Simulation summary

Crystal & Space group & System & Functional & Theoretical band gap [eV] & experiment \\
\hline
SiGeS4 & P2_1, No. 4 & - & SCAN+rVV10 & 2.76 & - \\
Zn5CdS4Te2 & P3m1, No. 156 & same cell size and shape as MgZn5S4Te2 & r²SCAN+SOC & 0.00 & - \\
germanium-III & - & - & N12-SX & 0.98 & - \\
tin monotelluride & R-3m, No. 166 & ε_biax = -0.75% in the (0001) plane & HISS & 0.00 & unstrained SnTe (rock salt): band gap = 0.18 eV (300 K, direct) \\